wurtzite AlN, Mo_{Al}, charge 0, spin 1/2, about Cs symmetry, nucleus: N with 3 Al at 1.87 to 1.89 Å and 1 Mo at 1.98 Å, 1.98 Å from the atom with the most spin, mean of 2 alike by DD-PBE0 on HSE06 geometries (remark: the ground state is unsure) -> ¹⁴N Fermi contact hyperfine constant -1.65 MHz, ¹⁴N anisotropic hyperfine constant b (A∥ = a + 2b) 2.44 MHz, Voronoi atomic spin population ρ 0.055 electrons
wurtzite GaN, Ca_{Ga}-Fe_{Ga}, charge -1, spin 5/2, about Cs symmetry, nucleus: N with 1 Fe at 1.89 Å, 2 Ga at 1.89 to 1.90 Å and 1 Ca at 2.23 Å, 1.89 Å from the atom with the most spin by DD-PBE0 on HSE06 geometries -> ¹⁴N Fermi contact hyperfine constant 6.06 MHz, ¹⁴N anisotropic hyperfine constant b (A∥ = a + 2b) -0.93 MHz, ¹⁴N quadrupole coupling constant e²qQ/h -1.86 MHz, Voronoi atomic spin population ρ 0.258 electrons
h-BN (P63/mmc), Al on B's site next to B on N's site, at the measured lattice, charge +1, spin 1/2, about Cs symmetry, nucleus: N with 3 B at 1.51 Å and 1 Al at 1.99 Å, 3.87 Å from the atom with the most spin by PBEsol on HSE06 geometries -> ¹⁴N Fermi contact hyperfine constant 3.02 MHz, ¹⁴N anisotropic hyperfine constant b (A∥ = a + 2b) 0.66 MHz, ¹⁴N quadrupole coupling constant e²qQ/h 0.38 MHz, Voronoi atomic spin population ρ 0.011 electrons